DFT results

When an ordered monolayer of the alkyne C12H5F17 (R-C≡CH → RCC* + ½ H2, R = 1H,1H,2H,2H-perfluorodecyl) on (110) face of bare molybdenum (2.86 molecules per nm², 1 per cell) is calculated with BEEF-vdW on rev-vdW-DF2 geometries (remark: not checked against measurements), the energy of reaction per attached molecule starting from the unfunctionalised substrate and the gas (negative if downhill) is -3.80 eV and the φ (uncoated substrate) is 4.79 eV.

We ran HSE06 on r2SCAN+rVV10 geometries on an isolated slab with 8 metal-atom layers built from bulk ferroelectric Pca21 HfO2 in the (101) orientation (polar axis c, at +3% biaxial strain, with 1 × (OH⁻ added on the positive face and H⁺ added on the negative face) per 39 Å² cell) (remark: not checked against measurements; sensitive to the arrangement of H) and found that its E_vac at the face with positive polarisation charge referenced to E_vac at the face with negative polarisation charge is 1.96 eV and its change in ionization potential relative to the bare film (from the bulk VBM, averaged over both surfaces) is 0.20 eV.

When PF3 on O-precovered Ru(0001) (9.8 O/nm²) (1.02 nm² cell) is calculated with r2SCAN+rVV10//rev-vdW-DF2 (remark: the same calculation in rev-vdW-DF2 missed its lab check on clean surfaces), the binding energy to the surface (negative if bound) is -1.90 eV and the adsorption energy relative to that on the clean surface (positive = destabilized) is 0.35 eV.

When interstitial P in zinc-blende GaSb (space group F-43m) is calculated with r2SCAN+rVV10, the Q_Bader(P), q = +1 is -0.69 e, the Q_Bader(P), q = 0 is -0.71 e and the Q_Bader(P), q = -1 is -0.83 e.

When an O atom (bonded to 1 In and 3 Zn; 3.65 Å from the defect) at an O vacancy holding one H (charge +1; as H on metal; the missing O was bonded to 2 In and 2 Zn; nearest metals Zn at 1.7 Å, Zn at 2.0 Å, In at 2.1 Å, In at 3.0 Å and In at 3.5 Å) in a-InGaZnO4 obtained at a quenching rate of 270 K ps⁻¹ is calculated with DFT (r2SCAN) (remark: such values missed their lab check; a learned potential made the glass), the ¹⁷O quadrupolar coupling constant C_Q is 2.90 MHz and the quadrupolar asymmetry is 0.49.

When C_S–C_S in 2H-MoS2 (2H polytype, at the measured lattice, charge -2, atom: Mo with 2 C at 2.03 Å and 4 S at 2.39 Å, 2.0 Å from the defect) is calculated with HSE06 ΔSCF on r2SCAN geometries (remark: such values missed their lab check, which had only other elements), the Mo 3d core-electron binding energy shift (ΔCEBE) relative to the pristine lattice is -1.25 eV.

When the reaction SnH2I2(g) + e⁻ → SnHI2⁺(g) + H⁻(g) + e⁻ is calculated with B2GP-PLYP-D3(BJ)//ωB97X-D3(BJ) (remark: not checked against measurements), the reaction threshold energy from thermochemistry at 0 K is 9.82 eV.

We ran DFT (LDA) on tetragonal ZrO2 in P42/nmc with Al at 6.25% and Si at 3.12% of the cation sites and O vacancies at 1.56% of the O sites for charge neutrality (stress-free, one quasi-random Zr29Al2SiO63 cell) (remark: not checked against measurements; the cell is held, and may deform if free) and found that its average ion-clamped dielectric constant ε∞ is 5.35.